* α-quartz SiO2 (P3221), Os on Si's site, charge +1, spin 1/2, about C2 symmetry, nucleus: O with 2 Si at 1.60 to 1.63 Å, 3.47 Å from the atom with the most spin, mean of 2 alike: DD-PBE0 on HSE06 geometries ¹⁷O isotropic hyperfine coupling constant -0.54 MHz, ¹⁷O anisotropic HFCC A_aniso (A∥ = A_iso + 2A_aniso) -0.38 MHz, oxygen-17 quadrupole coupling constant (QCC) -5.45 MHz, atomic spin population (Voronoi partitioning) 0.001 electrons